crystal, symmetry, system, functional, remark, ⁹¹Zr dipolar hyperfine term T (A∥ = a_iso + 2T) [MHz]
monoclinic zirconium oxide, -, "Se_{O}, charge +3, spin 1/2, on the O site with 3 Zr at a mean 2.09 Å, about C1 symmetry, nucleus: Zr with 7 O at 2.03 to 2.30 Å and 1 Se at 3.54 Å, 3.54 Å from the atom with the most spin", HSE06 hybrid DFT, this charge is never the stable one; the isotropic part lacks core polarization, -1.39
ordered Hf0.5Zr0.5O2, "Pc, No. 7", "Y_{Zr}-Y_{Zr} pair, polar orthorhombic phase, Hf and Zr in alternate (001) planes, charge -1, spin 1/2, about C1 symmetry, nucleus: Zr with 7 O at 1.98 to 2.27 Å, 3.09 Å from the atom with the most spin", r2SCAN on HSE06 geometries, this charge is never the stable one; the isotropic part lacks core polarization; in a test radical the isotropic part was over 25% off the all-electron value, -0.34
tetragonal ZrSiO4 (zirconium(IV) silicate), "I41/amd, No. 141", "H_{i}-Y_{Zr} pair, charge -1, spin 1/2, about C1 symmetry, nucleus: Zr with 8 O at 2.16 to 2.35 Å and 1 H at 2.55 Å, with the most spin", PBEsol on HSE06 geometries, "hardly checked against measurements for such a metal; this charge is never the stable one; the orbital term is left out, and may be large; the isotropic part lacks core polarization", 20.1